{"formula": "Cs2MnAs2O6", "sg": "P21", "xc": "r2SCAN+U", "E_f [eV per atom]": -1.82}
{"formula": "ordered Cd0.5Zn0.5ZrN2", "sg": "P3m1, No. 156", "xc": "hybrid DFT (HSE06)", "E_f [eV per atom]": -0.91}
{"formula": "TlCd2O2(BO3)", "sg": "Pbam", "xc": "DFT (r2SCAN)", "E_f [eV per atom]": -1.53}
{"formula": "Yb2AlTaO6", "sg": "P2_1/c, No. 14", "xc": "DFT (r2SCAN)", "E_f [eV per atom]": -3.33}